Au6In5Bi (space group R32), +3% uniaxial deformation along [1-100] | DFT-PBEsol | D(E) averaged from about 0.4 eV below to about 0.4 eV above EF 0.372 states/eV per atom | energy relative to the unstrained structure 2.327 meV per atom | axial stress under uniaxial loading (tensile positive) 1.321 GPa
ordered LaAs0.8P0.2 (space group R-3m) | DFT-r2SCAN | E_f -1.9 eV/atom
AsPTe3 (space group C2/m) | DFT (LDA) | E_f 0.1 eV/atom
VBr3 (space group C2/m), spins alternating (001) planes | r²SCAN+D3(BJ) | density ρ 4.457 g/cc | average nearest-neighbor distance ⟨dNN⟩ 2.534 Å [measured: VBr3 (BiI3 type, R-3): density 4.2 g/cm³ (298 K, pycnometer)]
Ti4AuAsP2 (space group P-6m2) | MS1 | D(E) averaged from about 0.2 eV below to about 0.2 eV above EF 0.773 states/eV per atom
YPo (space group P63/mmc) | DFT-r2SCAN (remark: doubtful) | Fermi-surface average of vF 4.031 10⁵ m/s
CoPd (space group R-3m) | DFT (LDA) | element-resolved orbital moment for the most magnetic element 0.117 μ_B
ordered In0.375Ga0.625Se0.625S0.375 (space group P3m1), +1.5% biaxial strain parallel to (0001) | HSE06+D3(BJ) | calculated band gap Eg 1.3 eV
Pt5CuP (space group P4/mmm), -1.5% biaxial strain parallel to (001) | DFT-r2SCAN | calculated band gap Eg 0.0 eV
Y3C2 (space group R-3m), cell parameters taken from Y3O2 | DFT-PBEsol | D(E) averaged from about 0.2 eV below to about 0.2 eV above EF 0.565 states/eV per atom
lithium niobate-type magnesium titanate, +2.25% strain along [1-100], no Poisson relaxation | DFT (LDA) | calculated minimum direct band gap 3.567 eV [measured: unstrained MgTiO3 (R-3): band gap 3.7 eV (298 K)]
ordered Sc4Sn0.5Si1.5N (space group Amm2) | DFT-PBEsol | V/N 18 A^3/atom